DFT results

We ran transition-state theory on ωB97M-V//r2SCAN+rVV10 on the reaction [C5H9O2]* + Hf(NMe2)4 → NMe2* + [C5H9O2]Hf(NMe2)3 (Hf(NMe2)4 = tetrakis(dimethylamido)hafnium) at a full inhibitor layer of pivalic acid (bound by tBuCOOH + OH* → C5H9O2* + H2O; 2.8 per nm²) on a-SiO₂ (4.1 OH/nm²) (1.45 nm² periodic slab, gas held at 10 Pa) (remark: not checked against measurements; an unconfirmed saddle; one patch of a glass that a learned potential made; the slab has a lower form; with estimated vibrations) and found that its log10 of the net rate per site in s⁻¹ at 150 °C, for this reaction in the absence of competing ones is -15.8, its log10 of the net rate per site in s⁻¹ at 250 °C, for this reaction in the absence of competing ones is -14.2 and its log10 of the net rate per site in s⁻¹ at 350 °C, for this reaction in the absence of competing ones is -13.2.